DFT results

With DFT (r2SCAN), we obtain for an added hydrogen atom in amorphous Ta36Si14N50 (mean over cells) (remark: not checked against measurements; a cell of the glass isn't fully settled; a learned potential made the glass) a zero-point correction to the solution energy at the most stable site (from H2 gas) of 0.10 eV, a zero-point correction to the activation energy of permeation (from H2 gas) of 0.06 eV and a zero-point correction to the activation energy of diffusion of -0.04 eV.

With DFT (r2SCAN), we obtain for an added oxygen atom in amorphous TiSi (mean over cells) (remark: not checked against measurements; a site's energy may be too low, if the glass itself settled; a most stable site has a host atom moved to another place, and a lower one may have been missed; a learned potential made the glass) a zero-point correction to the solution energy at the most stable site (from triplet O2 gas) of 0.03 eV and a zero-point correction to the activation energy of diffusion of -0.02 eV.